When a freestanding sheet of WMo2S4Te2 (Cm) (layer count 2) is calculated with SOGGA, the electron affinity (EA) is 3.79 eV.

We ran DFT-r2SCAN on Re8CrFeSi6 (I-42m) and found that its V/N is 13.2 Å³ per atom.

When the neutral Y vacancy (11-fold site) in Y6NiSb2 (P-62m) (27-atom supercell, elemental reference states) is calculated with DFT-HSE06 (remark: doubtful: it includes the strain energy of another functional's geometry), the ΔEf is 2.01 eV.

When CdHg3Se4 (P-43m) is calculated with AM05 (remark: doubtful: it includes the strain energy of another functional's geometry), the ΔHf is -0.32 eV/atom.

We ran r²SCAN+rVV10 on CrAl8 (I4/mmm) and found that its magnetization M is 0.34 μB per atom.

We ran DFT-HSE06 on the (001) surface of NaSO4 (P-1) (5.8 Å film) and found that its electron affinity (EA) is 1.71 eV.

We ran DFT-PBEsol on a Cu dopant on a Ni site in CdI2-type NiO2 (on 1 of 9 sublattice sites) (remark: doubtful: it includes the strain energy of another functional's geometry) and found that its substitution energy is 1.96 eV.

We ran DFT-r2SCAN on a Pd dopant on a Pb site in B1 PbTe (on 1 of 16 sublattice sites) (remark: doubtful) and found that its cell spin magnetic moment is 0.500 μB and its highest spin moment of any atom is 0.188 μB.

When the (100) surface of RbNa2NiO2 (I4/mmm) (6.9 Å film) is calculated with DFT-PBEsol, the DOS near EF (about ±0.2 eV) is 0.758 states/eV per atom, the spin polarization near the Fermi level is -98.17 % and the highest spin moment of any atom is 0.825 μB.

We ran MACE-MPA-0 (machine-learned potential) on Sr3GaSb3 (P21/c) and found that its ΔHf is -0.88 eV/atom.

When the (001) surface of α-AgVO3 (d_slab = 7.9 Å) is calculated with DFT-r2SCAN, the mean nearest-neighbour (NN) spacing is 1.798 angstrom, the geometric slab thickness excluding atomic radii is 7.722 angstrom and the shortest interatomic distance d_min is 1.629 angstrom.

We ran DFT-r2SCAN on a Zr dopant on a Ti site in BaSrTiSe4 (P21/m) (on 1 of 4 sublattice sites) and found that its length of lattice vector a is 7.194 angstrom, its unit cell dimension b is 7.118 angstrom, its unit-cell edge length c is 8.970 angstrom, its average nearest-neighbor distance at the 4-coordinate dopant site is 2.505 angstrom and its relative change in volume per atom is 1.713 %.

We ran MACE-MPA-0 (machine-learned potential) on the (010) surface of VMo4 (C2/m) (d_slab = 6.6 Å) and found that its surface formation energy is 2.93 J m⁻².

When a Bi dopant on a Te site (site 1 of 2) in Hg5S2Te3 (F222) (on 1 of 9 sublattice sites) is calculated with DFT-r2SCAN, the substitution energy is 1.29 eV.

We ran SevenNet-0 (machine-learned potential) on neutral antisite La on the Mg sublattice in MgLa2Y (P4mm) (32-atom supercell, elemental reference states) and found that its ΔEf is 0.38 eV.

We ran DFT-PBEsol on the neutral S vacancy in Sc2TeS (P63/mmc) (32-atom supercell) and found that its DOS near EF (about ±0.4 eV) is 0.488 states/eV per atom.

We ran DFT-PBEsol on Fr2NaAlCl6 (Fm-3m) and found that its K0 is 23 GPa.

We ran TM on the (010) surface of CaRhBi (Pnma) (d_slab = 9.3 Å) and found that its E_vac − EF is 3.60 eV.

We ran DFT-r2SCAN on the (010) surface of Ga3Al2NP4 (Cm) (d_slab = 7.5 Å) and found that its electron affinity (EA) is 3.93 eV.

We ran BEEF-vdW on an Al dopant on a Ni site in NiZrGeAs (P4/nmm) (on 1 of 8 sublattice sites) (remark: doubtful: it includes the strain energy of another functional's geometry) and found that its substitution energy is -0.01 eV.

When a Se dopant on a Ta site in β-TaNO (P21/c) (on 1 of 8 sublattice sites) is calculated with DFT-PBEsol (remark: doubtful: the moment doesn't fit the electron count, so bands are partly filled on this k-mesh), the cell spin magnetic moment is 0.871 μB and the highest spin moment of any atom is 0.245 μB.

We ran DFT-HSE06 on the (11-20) surface of FeIr2Pd (R-3m) (4.0 Å film) and found that its magnetization M is 0.96 μB per atom.

When the (100) surface of AgGaO2 (Pna21) (8.2 Å film) is calculated with DFT (LDA), the ionization potential is 5.91 eV.

We ran DFT-r2SCAN on the neutral Ni self-interstitial in La2Ni3Zn5 (P-4m2) (30-atom supercell) and found that its maximum host-atom displacement Δr_max is 0.426 angstrom.

We ran DFT-HSE06 on the (100) surface of Rb2AgAuH6 (I4/mmm) (d_slab = 11.7 Å) and found that its geometric slab thickness excluding atomic radii is 11.42 angstrom and its shortest interatomic distance d_min is 1.627 angstrom.

When the (100) surface of TiRuAgAl (I-4m2) (d_slab = 7.5 Å) is calculated with DFT-HSE06, the E_vac − EF is 4.13 eV.

When a neutral K vacancy in KB2TaO6 (Pmn21) (40-atom cell) is calculated with DFT-r2SCAN, the average nearest-neighbor outward relaxation at the defect site is 0.176 angstrom and the maximum host-atom displacement Δr_max is 0.438 angstrom.

We ran DFT-r2SCAN on a slab model of the (100) surface of BaAuSn (roughly 10 angstroms thick, using the ordered phase's crystallographic axes, outermost tin atoms replaced by germanium) and found that its E_vac − EF is 2.59 eV.

When the (11-20) surface of In5N3P2 (R3m) (d_slab = 7.5 Å) is calculated with optPBE-vdW, the ionization potential is 5.38 eV.

We ran PET-OMat-S (machine-learned potential) on FeRu2Ni2Cu (C2) (remark: not the ground state) and found that its K0 is 154 GPa.

When SrNbO3 (R-3c) is calculated with DFT-HSE06 (remark: doubtful: it includes the strain energy of another functional's geometry), the ΔHf is -2.88 eV/atom.

We ran DFT-HSE06 on a Ca dopant on a Sr site (16-fold site) in Sr3Ag9Zn2 (Immm) (Ca doping level: 11.1%) and found that its DOS near EF (about ±0.4 eV) is 0.333 states/eV per atom.